monoclinic Zn3Ti2Ge3 (C2/m), gallium on the zinc site (next to 6 Ge, 4 Ti and 2 Zn), 1 in 9 by MACE-MPA-0 (machine-learned potential) => substitution energy -0.3 eV
rhombohedral Pb3CdTe4 (R-3m), antimony on the cadmium site, 1 in 4 by r2SCAN => substitution energy 1.3 eV
GaS (gallium monosulfide), antimony on the sulfur site in a sheet, 1 in 18 by SevenNet-l3i5 (machine-learned potential) => substitution energy 2.0 eV
monoclinic Nb6AsP5 (C2), zirconium on the niobium site (site 4 of 4), 1 in 30 by r2SCAN+D3(BJ) => substitution energy -0.3 eV
NaLi6Sc (R-3m), Zn substituting for Li (next to 4 Li, 1 Na and 3 Sc), 1 in 24 by LDA => substitution energy -0.8 eV
trigonal TiSnTe4 (P3m1), gallium on the tin site, 1 in 4 by PBE+D3(BJ) => substitution energy -0.1 eV
rhombohedral ScS (scandium monosulphide) (R-3m), chlorine on the sulfur site, under +3% of biaxial strain in the (111) plane, 1 in 16 by PBE => substitution energy 1.3 eV
hexagonal ordered Si0.5Ge0.25Sn0.25 (P-6m2), antimony on the tin site, 1 in 8 by r2SCAN => substitution energy 0.4 eV
trigonal WSiC2 (P3m1), aluminum on the silicon site (site 2 of 3), 1 in 12 by PET-MAD-S 1.6 (machine-learned potential) => substitution energy 0.3 eV
tetragonal Mg2AgCuAs2 (P-4m2), lead on the arsenic site, 1 in 8 by AM05 (remark: doubtful: it includes the strain energy of another functional's geometry) => substitution energy 1.5 eV
trigonal HfZr2S2Se4 (P3m1), bismuth on the selenium site (site 3 of 4), 1 in 16 by PBEsol (remark: doubtful: it includes the strain energy of another functional's geometry) => substitution energy 2.4 eV
orthorhombic ordered Hf0.25Ti0.75N (Cmmm), bismuth on the titanium site (site 1 of 2), 1 in 12 by r2SCAN+SOC (remark: doubtful: it includes the strain energy of another functional's geometry) => substitution energy 9.3 eV
hexagonal MoN (molybdenum mononitride) (P6_3/mmc), manganese on the molybdenum site (site 1 of 2), under -0.8% of biaxial strain in the (0001) plane, 1 in 16 by PET-OMat-S (machine-learned potential) => substitution energy 0.3 eV
monoclinic PtNiAl3 (Cm), zinc on the aluminum site (next to 6 Al, 2 Ni and 3 Pt), under -0.5% of biaxial strain in the (11-20) plane, 1 in 18 by r2SCAN (remark: doubtful: it includes the strain energy of another functional's geometry) => substitution energy 1.0 eV
InSbTe3, bismuth on the tellurium site (next to 3 In and 3 Sb) in a sheet, 1 in 12 by PET-OMAD-S (machine-learned potential) => substitution energy 0.9 eV
trigonal Mg4GeSnO8 (P3m1), lithium on the magnesium site (site 2 of 2), 1 in 8 by LDA => substitution energy 4.5 eV
D019 NbCo3, tungsten on the niobium site, 1 in 6 by rVV10 (remark: doubtful: it includes the strain energy of another functional's geometry) => substitution energy 0.3 eV
trigonal MoP (molybdenum monophosphide) (P3m1), bismuth on the phosphorus site, 1 in 18 by PET-OMAD-S (machine-learned potential) => substitution energy 4.4 eV
2H-molybdenum(IV) sulfide, arsenic on the sulfur site, under +1.5% of biaxial strain in the (0001) plane, 1 in 16 by PBE+D3(BJ) => substitution energy 1.9 eV
alpha-quartz silicon dioxide (P3_121), hydrogen on the oxygen site, 1 in 18 by PBE+D3(BJ) (remark: doubtful: it includes the strain energy of another functional's geometry) => substitution energy 6.5 eV
orthorhombic Mg5Al3 (Amm2), lead on the aluminum site (site 2 of 3), 1 in 24 by PBE+D3 (remark: doubtful: it includes the strain energy of another functional's geometry) => substitution energy 0.1 eV
monoclinic LaGd3O6 (Pm), nitrogen on the oxygen site (site 1 of 6), 1 in 18 by r2SCAN (remark: doubtful: it includes the strain energy of another functional's geometry) => substitution energy 5.2 eV
Ni2B (I4/mcm), N substituting for B, 1 in 8 by PET-OMAD-S (machine-learned potential) => substitution energy 2.9 eV
TiO2-II (Pbcn), N substituting for O, 1 in 16 by r2SCAN+rVV10 (remark: doubtful: it includes the strain energy of another functional's geometry) => substitution energy 5.0 eV
HfTi2N3 (P-3m1), Zr substituting for Ti, 1 in 8 by optB88-vdW (remark: doubtful: it includes the strain energy of another functional's geometry) => substitution energy 0.2 eV
rocksalt scandium mononitride, sulfur on the nitrogen site, 1 in 16 by vdW-DF-cx (remark: doubtful: it includes the strain energy of another functional's geometry) => substitution energy 1.3 eV
trigonal PtCuAl3 (P-3m1), zinc on the aluminum site (next to 6 Al, 1 Cu and 4 Pt), 1 in 18 by PBE => substitution energy 0.4 eV
orthorhombic TiWSi4 (F222), zirconium on the titanium site, 1 in 6 by PBEsol => substitution energy 0.4 eV
cubic Hf3N4 (I-43d), C substituting for N, 1 in 16 by PBEsol => substitution energy 3.5 eV
trigonal Nb4WCN4 (P3m1), fluorine on the carbon site, 1 in 4 by r2SCAN => substitution energy -1.1 eV
triclinic Cu2Al5 (P-1), tin on the aluminum site (next to 8 Al and 4 Cu), 1 in 25 by PET-OMat-S (machine-learned potential) => substitution energy 1.2 eV
rhombohedral NaBiH6 (R-3), tin on the bismuth site, 1 in 4 by PET-MAD-S 1.6 (machine-learned potential) (remark: doubtful: it relaxed to a cell whose proportions differ from the given one's by over 8%) => substitution energy -1.2 eV